bare Mo(110) versus amorphous Si3N4 with surface densities of 4.3 nm⁻² NH2 and 4.3 nm⁻² NH, initial uptake of Mo(CO)6 after the inhibitor hexafluoroacetylacetone (enol) (100 Pa; a full layer wherever it stays), precursor at 10 Pa
functional: transition-state theory on rev-vdW-DF2//r²SCAN+rVV10 (no better than guessing on published processes)
remark: this method missed its lab check on sticking probabilities; first steps on ideal surfaces, not a film's selectivity; one patch of a glass that a learned potential made; the slab has a lower form; this approach missed its lab check on selectivity; uptake on Mo(110) is rough
log10 of the uptake rate on Mo(110) over that on Si3N4 (150 °C): -22.8
log10 of the uptake rate on Mo(110) over that on Si3N4 (250 °C): -18.8
log10 of the uptake rate on Mo(110) over that on Si3N4 (350 °C): -16.1